Computed values

rev-vdW-DF2 gives Al(CH3)3 adsorbed on Al-terminated γ-TiAl(110) precovered with 8.8 CH3 per nm² (slab cell with a surface area of 1.37 nm²) (remark: this method missed its lab check on clean surfaces; the surface itself rearranges; an adsorbed state may be short-lived; it may split as it lands; the layer has a lower arrangement that the search missed; the search may have missed a lower arrangement of the layer; may include a further rebuilding of the surface; the layer is metastable) an adsorption energy (negative values indicate binding) of -0.48 eV.
LAK on r²SCAN geometries predicts that an O atom (bonded to 4 In; 2.63 Å from the defect) at an O vacancy (charge +2; the missing O was bonded to 3 In and 1 Ga; nearest metals In at 2.2 Å, Ga at 2.2 Å, In at 2.3 Å, In at 2.5 Å and In at 3.3 Å) in amorphous In-Ga oxide (In:Ga = 3:1) (remark: such values missed their lab check; a learned potential made the glass; the structure isn't a minimum in HSE06) has a nuclear quadrupole coupling constant C_Q of ¹⁷O of 2.17 MHz.
r2SCAN meta-GGA gives an O atom (bonded to 4 Zn; 3.08 Å from the defect) at interstitial H (charge -1; as H on metal; nearest metals Zn at 1.6 Å, Zn at 1.7 Å, Zn at 2.4 Å, Zn at 2.4 Å and Zn at 3.0 Å) in a-Ga-Zn-O (cation ratio Ga:Zn = 1:5) (remark: not checked against measurements; a learned potential made the glass; usually not the lowest form at this charge; without the cell's charged background, about 0.2 eV higher per unit of positive charge; with the core hole its sign may differ) a ΔEB(O 1s, initial state) with respect to the pristine-film O average of 0.15 eV and an O 1s binding energy shift without final-state effects, relative to the same atom in the absence of the defect of 0.18 eV.
harmonic transition-state theory on RPBE//rev-vdW-DF2 gives the transfer of hfac from adsorbed Ru(hfac)(CO)2 to the Ru(0001) surface to leave adsorbed Ru(CO)2 (hfac: hexafluoroacetylacetonate) (remark: a ligand is bound by another atom than usual; the saddle has no imaginary mode on a rigid slab; the barrier may be too low, as DFT didn't follow the whole path) a common logarithm of the rate constant of the back reaction in s⁻¹ per site, at 300 °C and unit coverages of 9.6.
r²SCAN+rVV10 on rev-vdW-DF2 geometries gives an ordered monolayer of the sulfonic acid C8H18O3S (R-SO3H → RSO3* + H*, R = octyl, H* on a surface anion) on bare RuO2(110) (2.55 molecules per nm², 1 per cell) (remark: this kind of calculation missed its lab check; r2SCAN+rVV10's magnetism here may be an artefact; such changes were mostly too negative; without spin, though the layer may be magnetic) a work function shift ΔΦ on coating of -0.99 eV.
RPBE//rev-vdW-DF2 gives the reaction Al(CH3)2* + RhCl3* → Al(CH3)2Cl* + RhCl2* on the Al/Rh-terminated RhAl(110) surface (remark: close to its periodic image, so may depend on the cell's size; no saddle, as the path falls straight to the products) an energy barrier of the proposed pathway from the isolated adsorbed reactants of 0.24 eV.
r²SCAN molecular dynamics gives one impact of a neutral 5 eV H atom on amorphous SiO2 with 4.1 Si-CH3 per nm² (incident along the normal, aimed at a point 0.1 Å from the highest Si atom, on a line that passes 1.28 Å from H 1.7 Å above the top and 1.40 Å from C 0.8 Å above the top, slab at 0 K) (remark: one trajectory, not a mean; a learned potential made the glass) a H projectile depth at deepest penetration (from the topmost host atom, positive downward) of -0.66 Å, a projectile–C distance of closest approach of 1.61 Å, a projectile–H distance of closest approach of 1.33 Å, a projectile–O distance of closest approach of 1.46 Å, a projectile–Si distance of closest approach of 1.17 Å and a maximum E_recoil over all O atoms of the slab of 0.11 eV.
transition-state theory on r²SCAN+rVV10 predicts that a single In adatom at a close-packed step of Au(100) (remark: this method missed its lab check on barriers; the prefactor is assumed, and may be tenfold off) has an interlayer mass-transport rate per path, exchange mechanism, downward, at 25 °C of 67000 s⁻¹, an interlayer mass-transport rate per path, exchange mechanism, downward, at 100 °C of 2.3e+06 s⁻¹, an interlayer mass-transport rate per path, exchange mechanism, downward, at 250 °C of 1.3e+08 s⁻¹ and an interlayer mass-transport rate per path, exchange mechanism, downward, at 400 °C of 1.2e+09 s⁻¹.